Crystal  Space group  Theory  Remark  net spin moment [Bohr magnetons per atom]
orthorhombic LuO₄Ru  #18  r²SCAN  -  0.00
monoclinic CuInMnTe₃  #9  r²SCAN  -  0.00
trigonal Cl₁₆Ti₆Y  #164  r²SCAN+rVV10  the magnetic order is undecided  0.04
hexagonal BeNSY  #186  r²SCAN+rVV10  -  0.00
rhombohedral Cl₆TiV  #146  r²SCAN+U  -  0.38
monoclinic Co₃KO₆  #12  r²SCAN  -  0.00
monoclinic FeKO₈S₂  #12  r²SCAN+U  -  0.00
triclinic K₂O₇S₂  #1  r²SCAN  -  0.00
rhombohedral LiRbS₄Y₂  #166  r²SCAN+rVV10  -  0.00
orthorhombic F₇NaV₂  #74  r²SCAN+U+rVV10  -  0.40
tetragonal Be₂Pd₅Tl  #123  r²SCAN  -  0.00
rhombohedral CrF₆Ga  #148  GGA-PBE  -  0.38
orthorhombic Ag₂BaGeSe₄  #23  r²SCAN+rVV10  -  0.00
CaFeO(BO3)  Cm  r²SCAN  -  0.00
Sr(N3)2  Fddd  r²SCAN  -  0.00
tetragonal CsLiS₂Zn  #93  r²SCAN+rVV10  -  0.00